Computed values

When Ba1 Bi1 Sn1 Zn1 (space group I4/mmm) is calculated with r2SCAN+rVV10, the formation energy is -0.49 eV/atom.
When Ge2 Nb9 Sb1 (space group P-3c1) is calculated with r2SCAN meta-GGA, the magnetic moment is 0.00 μB/atom.
When In1 Li2 Nb2 Rh2 Tl1 (space group P-4m2) is calculated with r2SCAN+rVV10, the formation energy is -0.33 eV/atom.
When the fluorite-type CuAl2(311) surface (space group Fm-3m) is calculated with GGA-PBEsol, the surface energy is 1.58 J/m2.
We ran HSE06 hybrid DFT on Nb1 O6 Ta1 Zn1 (space group Pbcn) and found that its calculated least direct gap is 4.60 eV, its calculated band gap with spin-orbit coupling is 4.55 eV, its density is 7.08 g/cm³ and its energy above competing phases is 11 meV/atom.
When Ca8 Pd1 (space group Fm-3m) is calculated with GGA-PBEsol, the bulk modulus is 20 GPa.
When Be2 Ge1 P4 Si1 (space group Pc) is calculated with r2SCAN meta-GGA, the shear modulus is 74 GPa and the Young's modulus is 175 GPa.
When rock-salt MnN (space group Fm-3m) is calculated with r2SCAN, harmonic, the lowest optical phonon at Γ (negative if imaginary) by r2SCAN is 431 cm⁻¹, the highest phonon at Γ without the LO shift by r2SCAN is 437 cm⁻¹, the lowest phonon among the waves that double the cell (negative if imaginary) by r2SCAN is 162 cm⁻¹, the most imaginary phonon (negative, or 0 if there is none) by r2SCAN is 0 cm⁻¹, the top of the phonon spectrum by r2SCAN is 552 cm⁻¹ and the mean phonon frequency by r2SCAN is 321 cm⁻¹.